DFT results

compound & system & theory & remark & average length of the stretching bonds [Å] \\
\hline
α-cristobalite SiO$_2$(101) surface with 4.9 NH$_2$/nm² & band of the C-C stretch of CH3 bonded to C (mixed with the N-C stretch of CH2 bonded to C and N; the lower in wavenumber of 2 such; 2 modes per cell) at the reacting site after the step N-H* + Hf(NEtMe)4 → N-Hf(NEtMe)3* + HNEtMe, 1.6 nm² surface cell & rev-vdW-DF2 & one of several forms of this termination; the product may have lower forms & 1.535 \\